{"formula": "gallium(II) sulfide", "case": "2D slab, in the GaSe lattice", "xc": "HSE06@PBE", "calculated bandgap energy [eV]": 2.07}
{"formula": "CuPt-ordered In₂PAs", "xc": "PBE+D4", "remark": "doubtful", "arithmetic mean of the Voigt and Reuss shear moduli [GPa]": 26.59, "VRH Young's modulus [GPa]": 69.18, "elastic stiffness constant C11 [GPa]": 99.07, "elastic stiffness constant C12 [GPa]": 42.91, "elastic stiffness constant C13 [GPa]": 32.45, "elastic stiffness constant C33 [GPa]": 107.3}
{"formula": "Ta₂Nb₂VC₅", "sg": "Imm2", "xc": "PET-OMat-S (machine-learned potential)", "remark": "without LO-TO splitting", "highest-frequency Γ mode without LO–TO splitting [cm⁻¹]": 665}
{"formula": "CdSnSeTe", "sg": "P3m1", "xc": "DFT-r2SCAN", "electronic density of states near the Fermi level (within about 0.2 eV) [states/eV per atom]": 0.041}